Calculated properties

1. Pd8ZnIn2 (space group C2/m, #12): DFT-PBEsol bulk modulus 169 GPa
2. La2CoMnO6 (space group R-3): SevenNet-0 (machine-learned potential) bulk modulus 124 GPa
3. Zr2InN (space group Cmcm): DFT-PBEsol bulk modulus 137 GPa
4. NaCl-type InAs: DFT-PBEsol bulk modulus 74 GPa [experiment: bulk modulus = 40.6 GPa (6-coordinate, high-pressure phase)]
5. ScMn2Ga4 (space group I4/mmm): MACE-MPA-0 (machine-learned potential) bulk modulus 80 GPa
6. V6W5Mo (space group Immm, #71): DFT-PBEsol bulk modulus 260 GPa
7. Fe2Ni3 (space group C2/m, #12): DFT-PBEsol bulk modulus 215 GPa
8. Y2ZnSn (space group P21/m, #11): DFT-PBEsol bulk modulus 68 GPa
9. Ti5VSn2O2 (space group Amm2, #38): PET-OMat-S (machine-learned potential) (remark: doubtful: it relaxed to a cell whose proportions differ from the given one's by over 8%) bulk modulus 123 GPa
10. Ga5AlAs4Sb2 (space group Pmm2): MACE-MPA-0 (machine-learned potential) bulk modulus 55 GPa
11. TaMoO4 (space group Cmmm, #65): DFT-PBEsol bulk modulus 269 GPa
12. TiRh2Sn (space group I4/mmm, #139): PET-MAD-S 1.6 (machine-learned potential) bulk modulus 174 GPa